{"compound": "tetragonal WRh₂O₆", "space_group": "P4₂/mnm", "system": "(001) surface plane, 4.5 Å slab", "method": "hybrid DFT (HSE06)", "remark": "doubtful: this k-mesh is coarse for a metal", "electron affinity [eV]": 4.3}
{"compound": "orthorhombic CuIrMg₃", "space_group": "Cmcm", "system": "(100) surface plane, 4.4 Å slab", "method": "DFT (r2SCAN)", "surface energy [J/m²]": 1.1}